First-principles data

With rVV10, we obtain for SbNS (space group P21/c, no. 14) a lattice parameter along the a axis of 9.011 Å, a unit-cell parameter b of 5.119 Å, a lattice parameter c of 8.667 Å, a density of 2.991 g cm⁻³, a mean nearest-neighbour (NN) spacing of 2.018 Å and a β (conventional cell) of 111.2 degrees.